Calculated properties

Formula, Space group, System, Theory, Result, experiment
FeTaNbO6, Cm, ↑↑↓ spin order, TASK, magnetic moment 0.15 μB/atom, -
MgHf2Ni9, P4/mmm, (001) plane strained biaxially by +2.4%, DFT (PBEsol), magnetic moment 0.06 μB/atom, -
CuInSn2O6, R3, -, r2SCAN+rVV10, density of states within about 0.2 eV of the Fermi level 0.738 states/eV per atom, -
TlGaSSe, P63mc, -, HSE06+D3, theoretical band gap 0.98 eV, -
cubic BaTiO3, Pm-3m, "under biaxial strain of -2.4% in the (001) plane, other dimensions fixed", DFT (PBEsol), "energy relative to the unstrained cell 21.53 meV/atom; mean in-plane stress, positive in tension -11.96 GPa", -
SiSe2, C2, -, DFT (PBEsol), density 3.224 g/cm³; mean distance to the nearest neighbour 2.283 Å; lattice constant a 8.852 Å; lattice constant b 15.80 Å; lattice constant c 6.028 Å; β of the conventional cell 114.6 °, SiSe2 (phase not stated): density 3.665 g/cm³
Gd2MoO2, I4/mmm, -, MVS, theoretical band gap 0.00 eV, -
Pt4CoNi5, P4/mmm, -, DFT (PBEsol), bulk modulus 249 GPa, -